Within r²SCAN, La2PdIn in P4/mmm is found to have a L* of 80, a colour parameter a* of -1, a b* value of 3 and a CIELAB chroma of 3.

La4Pd2Cu5 in #10 was studied in r²SCAN, where its L* equals 76, its colour parameter a* equals 2, its b* value equals 4 and its CIELAB chroma equals 5.

Within r²SCAN, CaNi2In2 in #12 is found to have a L* of 80, a colour parameter a* of 2, a b* value of 8 and a CIELAB chroma of 8.

Within r²SCAN, Ta4Ga2C in #55 is found to have a L* of 76, a colour parameter a* of 1, a b* value of 1 and a CIELAB chroma of 1.

LaCu2Ga2 in I4/mmm was studied in r²SCAN, where its L* equals 80, its colour parameter a* equals 3, its b* value equals 7 and its CIELAB chroma equals 8.

Within r²SCAN, Mg6Ag2Al in #71 is found to have a L* of 94, a colour parameter a* of -1, a b* value of 0.00 and a CIELAB chroma of 1.

Within r²SCAN, Pd2P in #62 is found to have a L* of 78, a colour parameter a* of 1, a b* value of 8 and a CIELAB chroma of 8.

Within r²SCAN, Ti2TaGe2 in P4/mbm is found to have a L* of 76, a colour parameter a* of 0.00, a b* value of 3 and a CIELAB chroma of 3.